Simulation summary

Within DFT-HSE06, ZnMgTe<sub>2</sub> (space group R3m) is found to have a calculated energy gap of 2.34 eV.
Within G₀W₀@r2SCAN, Sn<sub>2</sub>OF<sub>5</sub> (space group C2) is found to have a quasiparticle band narrowing at the Fermi energy (G₀W₀ on top of r²SCAN) of -2 %, a G0W0 occupied bandwidth (r2SCAN starting point) of 2.22 eV and a Z(E<sub>F</sub>) from r2SCAN-based G0W0 of 0.60.